- TiPdSr2O6 (I4/m): DFT-r2SCAN NN Ti–O separation 1.94 Å, NN Pd–O separation 1.99 Å, NN Sr–O separation 2.60 Å